crystal & case & functional & remark & result \\
\hline
a-InGaZnO₄ (cooling rate 270 K/ps) & O atom (bonded to 2 Ga and 2 Zn; 3.88 Å from the defect) at an O vacancy (charge +2; the missing O was bonded to 2 In and 2 Zn; nearest metals In at 2.4 Å, Zn at 2.4 Å, In at 2.4 Å, Zn at 2.5 Å and Zn at 3.2 Å) & r²SCAN & not checked against measurements; a learned potential made the glass; without the cell's charged background, about 0.2 eV higher per unit of positive charge; with the core hole its sign may differ & O 1s binding energy shift in the initial-state approximation, relative to the O mean in the pristine film 0.46 eV; O 1s binding energy shift in the initial-state approximation, relative to the same atom without the defect 0.07 eV \\
β-ZrF4(-111) & reaction Zr(hfac)2* + 2 F* → Zr vacancy + ZrF2(hfac)2(g) at a top Zr atom (originally bonded to 6 F), 1.80 nm² cell & rev-vdW-DF2//r2SCAN+rVV10 & not checked against measurements & ΔE_des of the etch product 1.61 eV \\
Mo(110)-(2×1) with 0.5 ML of O in threefold hollow sites & Si atom (in C6H16NSi; bonded to 2 H and N, and to O of the surface) of reacted SiH3(NiPr2) (split into C6H16NSi (on O) and H (on Mo)), areal coverage of 0.89 per square nanometer & PBEsol ΔSCF on r2SCAN+rVV10 geometries & not checked against measurements; other products may be lower & ΔE_B(Si 2p3/2) relative to Si bound to 3 H and N in gaseous SiH₃(NiPr₂), after adding the work function Φ of the adsorbate-free surface -0.06 eV \\
HfO₂ with the monoclinic P21/c structure, Gd acceptors on 6.25% of the cation sublattice, O-site vacancies (1.56%) providing charge compensation & Hf₃₀Gd₂O₆₃ SQS supercell, one configuration, matched to the polar phase's (111) plane at +1% biaxial strain, own lowest-energy orientation & r2SCAN+rVV10 & the monoclinic phase is strongly distorted & average Born effective charge of Gd 3.97 e; average Born effective charge of Hf 5.18 e; average Born effective charge of O -2.59 e \\
clean tungsten (110) surface & reaction Ru(tmm)(CO)3 → C7H5O3Ru* + H* (by C-H scission; Ru(tmm)(CO)3 = tricarbonyl(trimethylenemethane)ruthenium) at a full inhibitor layer of pyridine (bound by pyridine → C5H4N* + ½ H2; 4.7 per nm²), surface cell area 1.48 nm² & rev-vdW-DF2//r2SCAN+rVV10 & not checked against measurements; the inhibitors move aside, over an unknown barrier; the top may be a constrained point on the way into the layer & ΔE_TS (vs. separated reactants) 2.40 eV; transition-state destabilization by the inhibitor (positive if raised), inhibited minus uninhibited surface at their respective best sites 7.40 eV \\
amorphous In-Ga-Zn oxide (In:Ga:Zn = 4:1:1) & hydroxyl's O at interstitial H (charge -1; with two electrons trapped on metals) & r²SCAN & such values missed their lab check; a learned potential made the glass; some sites may ionize in a larger cell; some sites aren't minima in HSE06; some sites include a lasting rearrangement of the glass; most sites are probably less stable than at charge +1 & unsigned ¹⁷O QCC (C_Q), avg. of 16 sites 5.42 MHz; minimum magnitude of the ¹⁷O quadrupolar coupling constant C_Q over 16 sites 2.75 MHz; ¹⁷O C_Q magnitude (max of 16 sites) 7.32 MHz; site-to-site variation in the absolute ¹⁷O quadrupole coupling constant C_Q (1σ, 16 sites) 1.25 MHz; size of the quadrupole coupling C_Q of ¹⁷O (mean over the 3 sites where it's bonded to 2 In) 5.45 MHz; mean magnitude of the ¹⁷O quadrupolar coupling constant C_Q over the 3 sites coordinated by 2 In and 1 Zn 4.09 MHz \\
initially bare Si0.5Ge0.5(100), with buckled dimers (p(2×2)), after adsorbing 16.3 F per nm² & 1.23 nm² cell & r2SCAN+rVV10 & a rebuilt layer, which a real surface needn't reach; one random arrangement of the alloy; this method missed its lab check on level shifts & vacuum level shift relative to the unmodified surface, referenced to the electrostatic potential deep in the slab 1.14 eV \\
gas-phase dissociation TiF4(thf) → TiF3(thf) + F & thf: tetrahydrofuran & B2GP-PLYP-D3(BJ)//ωB97X-D3(BJ) & not checked against measurements & bond dissociation energy D_0 5.36 eV \\
SnCl₂⁻ formation from gaseous SnCl₂(AsH₃) by electron-induced dipolar dissociation with loss of AsH₃⁺ & - & PBE0-D3(BJ)//ωB97X-D3(BJ) & not checked against measurements & reaction threshold energy from thermochemistry at 0 K 8.48 eV \\
gas-phase oxidative addition of N₂H₄ to RhCl(CO) to form Rh(NH₂)₂Cl(CO) & - & ωB97X-D3(BJ) & - & transition-state entropy at 298 K and 1 bar (relative to the separated reactants, triplet path) -149.6 J/(mol K); zero-point contribution to the transition-state enthalpy (relative to the separated reactants, triplet path) -3.5 kJ/mol \\
4H-CSi & Mn_Si defect, 2a site, CN = 4 (C), d_avg = 1.88 Å & HSE & - & d_min(Mn–C), q = -2 2.07 Å; displacement of Mn from the lattice site in charge state -2 0.02 Å \\
gas-phase reaction Sn(iPr)(NMe2)3 → SnH(NMe2)3 + propene & - & CCSD(T)//PBE0-D3(BJ) & not checked against measurements & molar enthalpy of reaction, Δ_rH_m, at 298 K 103.6 kJ mol⁻¹ \\
hydroxylated monoclinic HfO₂(1̄11) surface (2.3 terminal OH/nm², 2.3 bridging OH/nm²) & Cl atom (in Cl5Si2; bonded to Si; one of 3 alike) of the adsorbed product of the step O-H* + Si2Cl6 → O-Si(SiCl3)Cl2* + HCl (SiCl3 = trichlorosilyl), areal coverage of 0.76 per square nanometer & r2SCAN on r2SCAN+rVV10 geometries & the product may have lower forms & initial-state Bader charge of Cl (no core hole) -0.74 e; final-state Bader charge of Cl, including the core-hole charge 0.02 e; extra electrons in the adsorbate's Bader volumes with the core hole relative to the ground state (overestimate of charge transfer) 0.14 \\
gas-phase dissociative electron attachment e⁻ + InH(OEt) → InH⁻ + OEt & - & B2GP-PLYP-D3(BJ)//ωB97X-D3(BJ) & not checked against measurements; a structure keeps a stray imaginary mode & reaction threshold energy from thermochemistry at 0 K 1.60 eV \\
one titanium atom incorporated in MnP-type RhSi at the silicon lattice site 4.2 Å below the (011) surface terminated by silicon & lattice parameters b < a < c & r2SCAN+rVV10 on rescaled rev-vdW-DF2 geometries & the same calculation in rev-vdW-DF2 missed its lab check on pure metals & substitution energy E_sub (Ti on the Si site, elemental solid reference states) 1.13 eV \\
β-N₄Si₃ & Ptᵢ defect, net magnetization 1 μB (q = -1), 0 μB (q = -2) & DD-r2SCAN & one charge is never the lowest (negative U); such values missed their lab check & E_em for electron capture at q = -1 (vertical, if radiative) 1.30 eV; vertical electron photoionization energy of the defect in charge state -2 3.17 eV; vertical PL energy, valence band hole captured by the defect at q = -2 3.78 eV; vertical optical ionization energy, hole to the valence band, initial charge state -1 5.65 eV \\